DFT results

| compound | space group | case | functional | result |
|---|---|---|---|---|
| hexagonal LaPdGa | P-6m2, #187 | - | MACE-MPA-0 (machine-learned potential) | K<sub>0</sub> 66 GPa |
| TaNb2Al | P4/mmm | (110) surface, 11.9 Å film | r2SCAN | WF 4.75 eV |
| tetragonal Y<sub>4</sub>Ag<sub>3</sub>Zn | P4/mmm, #123 | - | vdW-DF2 | average DOS within approximately ±0.2 eV of the Fermi level 0.756 states/eV per atom |
| rhombohedral Cd<sub>5</sub>STe<sub>4</sub> | R3m, #160 | (11-20) surface, film thickness 4.5 Å | LDA | ionization potential (IP) 5.70 eV |
| orthorhombic Ti<sub>2</sub>Ru | Cmcm, #63 | (001) surface, film thickness 11.0 Å | HSE06 | average DOS within approximately ±0.2 eV of the Fermi level 0.654 states/eV per atom |
| cubic Mn<sub>2</sub>CoAl | F-43m, #216 | Au<sub>Al</sub>, with 25% gold | MS0 | calculated HOMO-LUMO gap 0.000 eV |
| Ti3Ru2Rh | P4/mmm | - | optB88-vdW | average DOS within approximately ±0.4 eV of the Fermi level 0.833 states/eV per atom |
| orthorhombic KCd<sub>2</sub>F<sub>5</sub> | Immm, #71 | - | PBEsol | calculated largest eigenvalue gap in the neighborhood of the Fermi level 3.331 eV; calculated HOMO-LUMO gap 3.331 eV |
| orthorhombic scandium tantalate (ScTaO<sub>4</sub>) | Pnc2, #30 | - | r2SCAN | atomic volume 11.7 Å3/atom |
| monoclinic Ca<sub>2</sub>O<sub>2</sub>Cl<sub>3</sub> | C2/m, #12 | (010) surface, film thickness 6.0 Å | r2SCAN | WF 6.04 eV |
| orthorhombic Si<sub>2</sub>CGe | Pmm2, #25 | - | OFR2 | average DOS within approximately ±0.4 eV of the Fermi level 0.106 states/eV per atom |
| tetragonal HfZr<sub>2</sub>NbN<sub>4</sub> | I-4m2, #119 | neutral Hf<sub>Nb</sub>, 32-site supercell | rMS-RPBEl | average DOS within approximately ±0.4 eV of the Fermi level 0.361 states/eV per atom |
| orthorhombic Zr<sub>2</sub>Ti<sub>4</sub>NbN<sub>7</sub> | Immm, #71 | Mn<sub>Ti</sub> (site 1 of 2), with 25% manganese | HSE06 | average DOS within approximately ±0.4 eV of the Fermi level 0.277 states/eV per atom; DOS spin polarization near E<sub>F</sub> -5.00 %; total spin moment m<sub>s</sub> of the cell 4.429 μB; maximum local spin moment 4.193 μB |
| orthorhombic SnSi<sub>5</sub>C<sub>6</sub> | Pmm2, #25 | neutral C<sub>Sn</sub>, 72-site supercell | HSE06 | calculated largest eigenvalue gap in the neighborhood of the Fermi level 1.921 eV; calculated HOMO-LUMO gap 1.921 eV |
| CaY3 | P63/mmc | - | SevenNet-l3i5 (machine-learned potential) | E<sub>f</sub> 0.10 eV atom⁻¹ |
| monoclinic VMo<sub>4</sub> | C2/m, #12 | (010) surface, film thickness 6.6 Å | HSE06 | calculated VBM–CBM gap 0.00 eV |
| rhombohedral Sc<sub>4</sub>Rh<sub>2</sub>Ga | R-3m, #166 | (0001) surface, film thickness 21.8 Å | HSE06 | average DOS within approximately ±0.2 eV of the Fermi level 0.392 states/eV per atom |
| Nb2O3 | C2/c | (110) surface, 8.8 Å film | r²SCAN+D3(BJ)-ATM | average DOS within approximately ±0.2 eV of the Fermi level 0.339 states/eV per atom |
| hexagonal Ca<sub>3</sub>Mg<sub>3</sub>In<sub>2</sub> | P-62m, #189 | (10-10) surface, film thickness 20.8 Å | r2SCAN | WF 3.17 eV |
| Cd5ZnS3Se3 | Pm | neutral Cd vacancy (site 1 of 5), 24-atom cell, from the pure elements | r2SCAN | ΔE<sub>f</sub> 4.11 eV |
| tetragonal K<sub>2</sub>NaNbSe<sub>4</sub> | I-42m, #121 | - | HSE06 | lattice constant a 8.144 Å; c 7.383 Å; density 3.459 g/cm^3; mean NN distance 2.714 Å; smallest interatomic separation 2.406 Å |
| monoclinic Li<sub>2</sub>ScRhO<sub>4</sub> | P2/m, #10 | Cd<sub>Li</sub> (site 2 of 2), 1 of 8 replaced | PBEsol | ΔE<sub>sub</sub> 3.88 eV |
| tetragonal Mo<sub>3</sub>Cr<sub>4</sub> | I4/mmm, #139 | (110) surface, film thickness 8.4 Å | r2SCAN | surface energy σ 3.06 J/m^2 |
| tetragonal RhPd<sub>2</sub>Cu<sub>5</sub> | I4/mmm, #139 | - | HSE06 | average DOS within approximately ±0.2 eV of the Fermi level 0.400 states/eV per atom |